Computed values

CoPt3 (Pmmn, orthorhombic); PBEsol+DMFT; largest lasting moment of a d shell in the paramagnet 1.501 μB; largest instantaneous moment of a d shell 1.872 μB; mass enhancement of the quasiparticles 2.379
IrCo2Ni2 (C2/m, monoclinic); PET-OMat-S (machine-learned potential); bulk modulus 184 GPa